First-principles data

| Compound | Space group | Theory | Remark | Result |
|---|---|---|---|---|
| Bi3AcS6 | No. 11 | r2SCAN | - | mean atomic volume 26.6 Å³/atom |
| (10-14) ZrLuN2 surface | No. 166 | r2SCAN | on (10−14), O next to Lu, H to Lu and N | activation barrier Ea for H2O(ads) dissociation calculated with the r2SCAN functional 0.06 eV; r2SCAN transition-state energy for H2O dissociation -0.66 eV |